Simulation summary

An ordered monolayer of the carboxylic acid C11H5F17O2 (R-COOH → RCOO* + H*, R = 1H,1H,2H,2H-perfluorodecyl, H* on a surface anion) on bare wurtzite ZnO(10-10) was studied in BEEF-vdW on rev-vdW-DF2 geometries (remark: this kind of calculation missed its lab check), where its surface coverage that minimizes the energy per molecule (out of 1.99, 2.39 and 2.98) equals 2.98 molecules/nm².
Within r²SCAN+rVV10 on rev-vdW-DF2 geometries, an ordered monolayer of the alcohol C8H18O (R-OH → RO* + H*, R = octyl, H* on a surface anion) on bare GaN(10-10) (remark: this kind of calculation missed its lab check) is found to have a surface coverage that minimizes the energy per molecule (out of 2.43, 3.04 and 4.06) of 4.06 molecules/nm².